Calculated properties

* gaseous HfH2, name: hafnium dihydride: B2GP-PLYP-D3(BJ)//ωB97X-D3(BJ) (remark: this method's mean absolute error is over its lab check's limit; spin-contaminated) AEA 0.51 eV
* AlCl₃* → AlCl₂* + Cl* on Al-terminated θ-CuAl₂(001) with 6.8 I/nm² preadsorbed, 1.46 nm² cell: RPBE//rev-vdW-DF2 (remark: the saddle has no imaginary mode on a rigid slab; the surface itself rearranges; the layer rearranges into a higher form than its reference, and a lower one may exist; any barrier to entering the layer is left out) transition-state level on the energy profile, with the gas-phase reactant as zero 1.85 eV
* zinc(II) oxide (ZnO), Pd substitutional on Zn (Pd$_{\mathrm{Zn}}$), charge +2, spin 1, about C3v symmetry, nucleus: Zn with 4 O at 1.92 to 2.06 Å, 3.02 Å from the atom with the most spin, mean of 3 alike: DFT-HSE06 (remark: the isotropic part lacks core polarization) zinc-67 hyperfine interaction along the principal axis of weakest coupling -2.66 MHz, intermediate-magnitude principal value of the ⁶⁷Zn hyperfine tensor -2.79 MHz, ⁶⁷Zn principal hyperfine coupling constant (largest in magnitude) -2.90 MHz
* amorphous TiO2, reaction Ti-O + HCl → Ti-Cl + H-O of one molecule with one Ti-O bond, at one 1.92 Å bond picked as typical, with the attacked Ti bonded to 6 O, and the leaving O to 3 Ti at angles of 102° and 160° to the bond: r2SCAN on r2SCAN+rVV10 geometries (remark: the same calculation in r2SCAN+rVV10 missed its lab check on reaction energies; a learned potential made the glass; other bonds change too; the search is unsure in glasses with a metal; the molecule splits at another bond first; the attacked bond doesn't fully break) reaction energy relative to the gas-phase molecule and the pristine glass (negative = exothermic) 1.55 eV